Simulation summary

When YRu2Zn2B (P4/mmm) is calculated with r²SCAN, the minimum Ru–B interatomic distance is 2.09 Å, the shortest Zn–Zn distance is 2.42 Å and the minimum Y–B interatomic distance is 2.65 Å.